monoclinic La$_{3}$RuSn [Pm]; r²SCAN; energy of formation -0.61 eV per atom
BaIrPdGe2 [I-4m2]; r²SCAN; energy of formation -0.66 eV per atom
rhombohedral Bi$_{8}$S$_{3}$ [R-3m]; r2SCAN+rVV10; energy of formation -0.17 eV per atom
orthorhombic Ba$_{3}$Mg$_{4}$In$_{4}$ [Immm]; r²SCAN; energy of formation -0.40 eV per atom